crystal & space group & method & result \\
\hline
SrAu4Sn6 & I-42m & DFT (r2SCAN) & interband imaginary permittivity ε″ at 0.5 eV 96; interband imaginary permittivity ε″ at 0.75 eV 75; interband imaginary permittivity ε″ at 1 eV 66; interband imaginary permittivity ε″ at 1.25 eV 48; interband imaginary permittivity ε″ at 1.5 eV 37; interband imaginary permittivity ε″ at 2 eV 26 \\
CrB-type vanadium monoboride & Cmcm & DFT (r2SCAN) & interband imaginary permittivity ε″ at 0.5 eV 54; interband imaginary permittivity ε″ at 0.75 eV 45; interband imaginary permittivity ε″ at 1 eV 41; interband imaginary permittivity ε″ at 1.25 eV 37; interband imaginary permittivity ε″ at 1.5 eV 29; interband imaginary permittivity ε″ at 2 eV 20 \\
Al$_{2}$AuBa & Cmcm & DFT (r2SCAN) & interband imaginary permittivity ε″ at 3 eV 11; interband imaginary permittivity ε″ at 5 eV 5.7 \\
Ba2CoCuN & P4/mmm & DFT (r2SCAN) & interband imaginary permittivity ε″ at 3 eV 7.9; interband imaginary permittivity ε″ at 5 eV 2.9 \\
CuGa$_{2}$La & Cmmm & DFT (r2SCAN) & interband imaginary permittivity ε″ at 0.5 eV 40; interband imaginary permittivity ε″ at 0.75 eV 27; interband imaginary permittivity ε″ at 1 eV 21; interband imaginary permittivity ε″ at 1.25 eV 21; interband imaginary permittivity ε″ at 1.5 eV 20; interband imaginary permittivity ε″ at 2 eV 15 \\
ZrTi2C2 & R-3m & DFT (r2SCAN) & interband imaginary permittivity ε″ at 3 eV 14; interband imaginary permittivity ε″ at 5 eV 8.6 \\
CeFeSi & P4/nmm & DFT (r2SCAN) & interband imaginary permittivity ε″ at 0.5 eV 53; interband imaginary permittivity ε″ at 0.75 eV 47; interband imaginary permittivity ε″ at 1 eV 40; interband imaginary permittivity ε″ at 1.25 eV 28; interband imaginary permittivity ε″ at 1.5 eV 22; interband imaginary permittivity ε″ at 2 eV 16 \\
SrRhSn4 & Cmcm & DFT (r2SCAN) & interband imaginary permittivity ε″ at 3 eV 13; interband imaginary permittivity ε″ at 5 eV 6.2 \\
NbSi$_{2}$Zr & Pmc2$_{1}$ & DFT (r2SCAN) & interband imaginary permittivity ε″ at 0.5 eV 80; interband imaginary permittivity ε″ at 0.75 eV 36; interband imaginary permittivity ε″ at 1 eV 25; interband imaginary permittivity ε″ at 1.25 eV 28; interband imaginary permittivity ε″ at 1.5 eV 27; interband imaginary permittivity ε″ at 2 eV 18 \\
Au9Sn & C2/m & DFT (r2SCAN) & interband imaginary permittivity ε″ at 0.5 eV 125; interband imaginary permittivity ε″ at 0.75 eV 48; interband imaginary permittivity ε″ at 1 eV 31; interband imaginary permittivity ε″ at 1.25 eV 23; interband imaginary permittivity ε″ at 1.5 eV 15; interband imaginary permittivity ε″ at 2 eV 7.2 \\
Ba3Au2In9 & Immm & DFT (r2SCAN) & interband imaginary permittivity ε″ at 3 eV 11; interband imaginary permittivity ε″ at 5 eV 4.3 \\
BCaCo & P4/nmm & r2SCAN+rVV10 & interband imaginary permittivity ε″ at 3 eV 5.8; interband imaginary permittivity ε″ at 5 eV 3.8 \\